Calculated properties

Calculations on the (21-1) facet of B4Mn3Mo (Pm) with r²SCAN yield a surface energy of 2.54 J/m2. With r²SCAN+rVV10, we obtain for the (301) facet of La2STe2 (Pnma) a surface energy of 0.70 J/m2. With r²SCAN, we obtain for the (12-31) surface of Er2Ni12Ge7 (P-6) (no spin) a surface energy of 1.57 J/m2. With r²SCAN, we obtain for the (001) facet of Ca3Ga2Si2 (Immm) a surface energy of 0.55 J/m2.